{"formula": "Mo(110) (clean surface)", "case": "surface Mo atom (bonded to 10 Mo, and to S of the adsorbate; level with the adsorbate-free surface's top heavy atom) beside intact adsorbed thiophene, surface coverage 0.89 nm⁻²", "xc": "RPBE ΔSCF on r2SCAN+rVV10 geometries", "remark": "its lab check passed, but had no case like this; at best metastable, as a reacted form is lower", "Mo 3d5/2 BE (vs. E_F, one-point calibration to experiment) [eV]": 227.71, "ΔE_B(Mo 3d5/2) relative to the substrate line [eV]": -0.18}